Computed values

TiRh4In3 (I4/mmm, #139) | DFT (r2SCAN) | root-mean-square band velocity at EF 4.45 10⁵ m/s | a-axis plasma energy ħω_p 3.03 eV | ħω_p,b 3.03 eV | plasma frequency along the c axis 5.22 eV